Task: estimate the DFT (r2SCAN) result for an O atom (neighbours Zn at 1.97 Å (which has 4 O), In at 2.17 Å (6 O), In at 2.17 Å (6 O), In at 2.22 Å (5 O)) in a-InZnO (In:Zn = 1:1) (melt-quench model no. 3, without defects) (remark: not checked against measurements; a learned potential made the glass).
Answer: initial-state O 1s binding-energy shift (relative to its element's mean in the defect-free film) -0.06 eV

Q: What does transition-state theory on rev-vdW-DF2//r2SCAN+rVV10 give for HfCl4 adsorbed on a full inhibitor layer of (dimethylamino)trimethylsilane (bound by SiMe3(NMe2) + H* → SiC3H9* + C2H7N; 3.4 per nm²) on amorphous InGaZnO4 surface with an OH density of 6.9 nm⁻² (surface cell area 1.16 nm², p = 10 Pa) (remark: not checked against measurements; one patch of a glass that a learned potential made; the slab has a lower form; with estimated vibrations)?
A: The log10 of the equilibrium fractional coverage by the intact molecule, ignoring reactions (250 °C) is -10.3.

Q: What does PBE0-D3(BJ)/SMD//B3LYP-D4 give for the aqueous cleavage of the Si-Ge bond of Si(GeH3)(OH)2-GeH3 (a cluster model of SiGe) by HF with HCl (3 further explicit waters, etchant at 1 mol/L, its parts already together, associative path) (remark: this method missed its lab check; in ωB97M-V/SMD it lies below a neighboring minimum, so is no barrier from that side)?
A: The Gibbs energy of the third transition state relative to the separated reactants (2 H transfers, 25 °C) is 54.8 kJ/mol.

Task: estimate the PBEsol on r2SCAN+rVV10 geometries result for a free-standing (11-20) film of 3 cation layers cut from hexagonal (P-3m1) La2O3 (indexing cell: 3.9 × 3.9 × 6.1 Å, adsorbates: none) (remark: not checked against measurements).
Answer: surface energy (mean of both faces) 1.06 J/m2, energy relative to the bulk hexagonal (P-3m1) phase 910.6 meV per cation and magnitude of the difference between its faces' vacuum levels 0.01 eV

Task: estimate the DFT (r2SCAN) result for a B-on-C substitution complexed with a F interstitial defect (B_C–F_i) in 4H-SiC (4H, q = 0, Cs symmetry).
Answer: bond length B-F (at the defect) 1.479 Å and net spin moment 0 μB

Task: estimate the CCSD(T)//ωB97X-D3(BJ) result for the gas-phase dissociative ionization e⁻ + SiMe2(OMe)2 → SiMe2(OMe)⁺ + OCH3 + 2 e⁻ (remark: not checked against measurements).
Answer: thermochemical threshold energy at 0 K 11.27 eV

Task: estimate the rev-vdW-DF2 result for substitutional S at the Si site 3.0 Å below the Co/Si-terminated CoSi(100) surface (remark: this method missed its lab check on pure metals).
Answer: segregation energy (from the like site 4.4 Å deep, negative if this site is favored) -0.21 eV

Task: estimate the ωB97M-V/SMD//B3LYP-D4 with no outer waters and a literature proton hydration energy result for the aqueous equilibrium [ReO3(OH)(H2O)] ⇌ [ReO4]⁻ + H2O + H⁺ (remark: this method missed its lab check; the method's mean absolute error on like measurements is 4.1 log units).
Answer: pKa at 25 °C -11.2 and standard Gibbs energy of reaction at 25 °C -63.7 kJ/mol

Task: estimate the r2SCAN+rVV10 result for a shorted capacitor of polar (Pca21) Hf0.5Zr0.5O2 (001) between Ti-ended TiN(111) electrodes (8 cation planes thick, ordered alloy, rock-salt TiN strained to fit the film, abrupt single-domain model, polarization counted from cubic fluorite, with 1 O removed for each outermost cation at its top interface, polarized away from the top interface) (remark: not checked against measurements; the film became distorted at an interface).
Answer: out-of-plane zero-field polarization of the structure in the film's middle (counted from cubic fluorite) 47.2 μC/cm², electric displacement field in the film's middle 45.7 μC/cm², out-of-plane strain in the film's middle (relative to the bulk at the same in-plane lattice) 0.2 % and mean out-of-plane polar cation-anion offset in the bulk 0.29 Å

Task: estimate the DFT (r2SCAN) result for an O3≡Ge• dangling bond near the GeO2/Ge(001) interface (3.7 Å into the amorphous GeO2 from interface 2, total charge 0, reaction: Ge• + NH3 → Ge-NH2 + H) (remark: one path at one site in one model; the bonds that change differ from those named; an end point may not be fully relaxed; the end is hardly a minimum; the reactants have a lower arrangement; the products have a lower arrangement; only H's modes are counted, with one too many at the saddle; not checked against measurements).
Answer: zero-point correction to the forward barrier (with hydrogen) -0.263 eV, zero-point correction to the forward barrier (with deuterium) -0.186 eV, zero-point correction to the reverse barrier (with hydrogen) -0.011 eV, zero-point correction to the reverse barrier (with deuterium) -0.008 eV, zero-point correction to the reaction energy (with hydrogen) -0.252 eV and zero-point correction to the reaction energy (with deuterium) -0.178 eV

Q: What does HSE06 on r2SCAN geometries give for Te-doped 3C-SiC (F-43m, 7.6×10²⁰ cm⁻³, 1.56% of Si sites substituted) (non-SOC calculation, ordered array of neutral impurities, host at its undoped r2SCAN lattice constants) (remark: not checked against measurements)?
A: The band velocity relative to the undoped band's (corrected for the array's band folding, at the Fermi surface) is 1, the spectral weight kept by the unfolded band (at the Fermi surface) is 92 %, the share of the band on Te (at the Fermi surface) is 11 % and the share of the band on the replaced atom before doping (at the Fermi surface) is 1.1 %.

Q: What does DFT (r2SCAN) give for a Ti interstitial defect (Ti_i) in LiNbO3-type TaLiO3?
A: The distance from the Ti atom to its nearest neighbour, O (charge +2) is 2.01 Å.

Task: estimate the CCSD(T)//ωB97X-D3(BJ) result for the gas-phase dissociative ionization e⁻ + AlH2(NEtMe) → AlH(NEtMe) + H⁺ + 2 e⁻ (remark: not checked against measurements).
Answer: thermochemical threshold energy at 0 K 17.27 eV

Task: estimate the r2SCAN+rVV10 result for Mn-doped polar orthorhombic Hf0.5Zr0.5O2 (Pca2₁) with Mn on 6.25% of cation sites and charge-compensating vacancies on 3.12% of O sites (fully relaxed Hf15Zr15Mn2O62 supercell, one special quasi-random structure) (remark: not checked against measurements).
Answer: lattice constant a 5.239 Å, lattice constant b 5.033 Å and lattice constant c 5.090 Å

Q: What does ωB97X-D3(BJ) give for gaseous CHF2I (name: difluoroiodomethane)?
A: The Hirshfeld charge on the C atom is 0.10 e, the Hirshfeld charge on the H atom is 0.07 e, the Hirshfeld charge on each F atom is -0.09 e and the Hirshfeld charge on the I atom is 0.00 e.

Task: estimate the HSE06 on r2SCAN geometries result for an O atom (bonded to 1 In, 1 Ga and 2 Zn; 2.88 Å from the defect) at an O vacancy (charge 0; the missing O was bonded to 2 In and 2 Zn; nearest metals Zn at 1.6 Å, In at 1.7 Å, In at 2.4 Å, Zn at 2.4 Å and Zn at 3.7 Å) in In-Ga-Zn oxide (amorphous, 2:1:3 metal atomic ratio) (remark: such values missed their lab check; a learned potential made the glass).
Answer: quadrupole coupling C_Q of ¹⁷O -3.50 MHz